Calculations on an Au-for-Y substitution in YAG (Y3Al5O12) with r²SCAN with HSE06 band edges (remark: such peaks were too low in GaN) yield a photoluminescence peak energy for radiative recombination of a conduction-band electron with the defect in charge state 0 of 2.45 eV.
Calculations on the Ni interstitial in In4AsP3 (#215) (chemically ordered alloy) with r²SCAN+rVV10 with HSE06 band edges (remark: a lower state may be missing; such peaks were too low in GaN) yield a photoluminescence peak energy for radiative recombination of a conduction-band electron with the defect in charge state +1 of 0.46 eV.